Task: estimate the r2SCAN meta-GGA result for a (001)-oriented slab of Ni$_4$SrP$_2$ (thickness ≈ 9 Å, indices referred to the ordered cell, Zr substituted for the outermost Sr).
Answer: workfunction 4.52 eV

Task: estimate the HSE06 hybrid DFT result for the (11-20) surface plane of MoBaSbO$_6$ (P312) (5.4 Å thin film).
Answer: valence band maximum below the vacuum level 5.69 eV

Q: What does r2SCAN meta-GGA give for GaSr$_2$SbP (P2$_1$/m)?
A: The a-axis length is 7.392 angstrom, the cell parameter along the b axis is 4.445 angstrom, the unit-cell parameter c is 9.711 angstrom, the ρ$_{calc}$ is 4.341 g/cc, the average nearest-neighbour interatomic distance is 2.633 angstrom and the ∠(a, c) of the conventional cell is 107.5 deg.

Task: estimate the DFT (PBEsol) result for a neutral Ir-on-V antisite (site 2 of 5) in V14MoIr (P4/mmm) (32-atom cell).
Answer: density of electronic states g(E) within roughly 0.4 eV on either side of the Fermi level 1.129 states/eV per atom

Task: estimate the WC result for the (0001) surface plane of Pd$_3$V (P6$_3$/mmc) (8.8 Å thin film).
Answer: magnetic moment 0.22 Bohr magnetons per atom

Task: estimate the HSE06 hybrid DFT result for the (11-20) surface of Ti4InC2P (P-6m2) (4.7 Å film).
Answer: density of electronic states g(E) within roughly 0.2 eV on either side of the Fermi level 0.324 states/eV per atom

Q: What does DFT (PBEsol) give for the (11-20) surface plane of CaCsSbCl$_6$ (P312) (14.0 Å thin film)?
A: The electron affinity (EA) is 3.45 eV.

Q: What does HSEsol give for the (010) surface plane of IrSiTe (P2$_1$/c) (12.5 Å thin film) (remark: doubtful: it includes the strain energy of another functional's geometry)?
A: The specific surface energy is 1.70 J m⁻².

Task: estimate the HISS result for PdAg$_2$PtMg$_2$ (Pm).
Answer: calculated VBM–CBM gap 0.00 eV

Q: What does HSE06 hybrid DFT give for Ge at the Ga position in barium gallate (Ama2) (1/12 substitution)?
A: The calculated widest DOS gap near the Fermi level E$_F$ is 4.475 eV and the calculated gap between the highest occupied and lowest unoccupied levels is 0.000 eV.

Q: What does HLE17 give for Y$_2$SrBaO$_5$ (Cm)?
A: The effective mass of electrons is 0.82 m_0.

Q: What does SevenNet-l3i5 (machine-learned potential) give for the (11-20) surface plane of iron (P6/mmm) (3.8 Å thin film)?
A: The specific surface energy is 1.27 J m⁻².
Experiment gives Fe (Im-3m) a mean surface energy of 1.95 J/m².

Task: estimate the DFT-LDA result for the (100) surface plane of Ag$_2$Pd$_5$ (C2/c) (12.3 Å thin film).
Answer: density of electronic states g(E) within roughly 0.2 eV on either side of the Fermi level 1.565 states/eV per atom

Task: estimate the optB88-vdW result for the (11-20) surface plane of Hf$_4$C$_2$AsS (P-6m2) (6.7 Å thin film).
Answer: workfunction 3.98 eV

Q: What does DD-PBE0 give for S at the Se position (site 1 of 3) in Ag$_3$PSe$_4$ (Pmn2$_1$) (1/16 substitution)?
A: The calculated widest DOS gap near the Fermi level E$_F$ is 1.216 eV and the calculated gap between the highest occupied and lowest unoccupied levels is 1.216 eV.

Q: What does r2SCAN meta-GGA give for Si at the As position (site 2 of 2) in a sheet of arsenic(III) oxide (1/8 substitution)?
A: The ΔE$_{sub}$ is -1.56 eV.

Task: estimate the HSEsol result for Hg at the Cd position in cadmium diphosphide (Pna2$_1$) (1/8 substitution).
Answer: calculated widest DOS gap near the Fermi level E$_F$ 2.020 eV and calculated gap between the highest occupied and lowest unoccupied levels 2.020 eV
In the lab, undoped CdP2 (phase not stated) shows a band gap of 2.02 eV.

Task: estimate the r2SCAN meta-GGA result for MnW$_3$V$_4$ (P4/mmm).
Answer: atomic volume 13.8 Å³/atom

Q: What does HSE06 hybrid DFT give for the (100) surface of AlB2P2As (C2) (10.3 Å film)?
A: The calculated VBM–CBM gap is 1.22 eV.

Q: What does GW (G0W0@r2SCAN) give for N at the O position (site 8 of 8) in ordered Ta$_{1.5}$Nb$_{0.5}$O$_5$ (Cm) (doped with 5% nitrogen)?
A: The calculated widest DOS gap near the Fermi level E$_F$ is 2.433 eV and the calculated gap between the highest occupied and lowest unoccupied levels is 2.433 eV.

Task: estimate the OFR2 result for Zn at the Ge position in GaIr$_2$Sr$_2$Ge (P4mm) (1/4 substitution) (remark: doubtful: it includes the strain energy of another functional's geometry).
Answer: ΔE$_{sub}$ 1.00 eV

Task: estimate the PET-OMat-S (machine-learned potential) result for MgCuSb (P63mc).
Answer: ΔE$_f$ -0.20 eV/atom

Task: estimate the MACE-MPA-0 (machine-learned potential) result for HfTiV2N4 (R3m).
Answer: C44 143.8 GPa, ν$_H$ 0.292, polycrystalline longitudinal sound velocity 7.029 km/s, polycrystalline transverse sound velocity 3.810 km/s and Debye temperature Θ$_D$ from the average sound velocity 593.6 K

Task: estimate the DFT (PBEsol) result for the (0001) surface of η-TiNi3 (P63/mmc) (10.3 Å film).
Answer: specific surface energy 2.46 J m⁻²

Q: What does HSE06 hybrid DFT give for wurtz-stannite CdAg$_2$SiS$_4$?
A: The median optical excitation energy is 7.064 eV.

Task: estimate the PBEsol+DMFT result for CuAl2-type diiron boride.
Answer: maximum PM-phase persistent d-shell moment 1.070 μ_B and largest unscreened (instantaneous) d-shell local moment 2.022 μ_B

Q: What does HSE12s give for the (0001) surface plane of Mo$_3$Ta$_2$ (R-3m) (9.3 Å thin film)?
A: The calculated VBM–CBM gap is 0.00 eV.

Q: What does DFT (PBEsol) give for a (110)-oriented slab of CuAgYLa (~8 Å thick, outermost Ag replaced by Cd)?
A: The average nearest-neighbour interatomic distance is 2.943 angstrom, the distance between the outermost atomic planes is 5.234 angstrom and the d$_{NN}$ between a substituted site and the rest of the film is 3.112 angstrom.

Q: What does r2SCAN meta-GGA give for a (001)-oriented slab of Bi$_2$GaIn$_6$ (slab thickness of about 8 Å, surface indexed in the ordered cell)?
A: The density of electronic states g(E) within roughly 0.2 eV on either side of the Fermi level is 0.431 states/eV per atom.

Q: What does EV93 give for a 2D sheet of BaSbSe$_2$F (P2$_1$/c) (2 layers thick)?
A: The valence band maximum below the vacuum level is 5.20 eV.

Task: estimate the r2SCAN meta-GGA result for a neutral vacant Ni site (14-fold site) in Al$_5$Ni$_3$Pt$_2$ (P4/mmm) (pure-element reservoirs, 40-atom supercell).
Answer: E$_f$ 1.10 eV

Task: estimate the r2SCAN meta-GGA result for a neutral missing Te atom (site 3 of 4) in AuSn3Te4 (R3m) (32-atom cell).
Answer: density of electronic states g(E) within roughly 0.4 eV on either side of the Fermi level 0.285 states/eV per atom